DFT results

DD-PBE0 on HSE06 geometries gives manganese replacing indium in bixbyite indium oxide [Ia-3] (q = +1, S = 3/2, 6-fold coordinated In site with a mean O–In distance of 2.18 Å, approximate S6 symmetry) a total spin population on the In atoms of 0.04 electrons, a total spin population on the Mn atoms of 3.11 electrons and a total spin population on the O atoms of -0.16 electrons.